Task: estimate the r²SCAN result for Zn in solid solution in cubic rhodium aluminide (space group Pm-3m, No. 221) (rich limits from the elemental reference phases or the onset of spontaneous vacancy formation, neglecting secondary compound phases) (remark: this method missed its lab check; this route is in doubt).
Answer: equilibrium activation energy of diffusion by Rh vacancies, from its most stable site (Rh-rich) 9.13 eV and equilibrium activation energy of diffusion by Rh vacancies, from its most stable site (Al-rich) 3.78 eV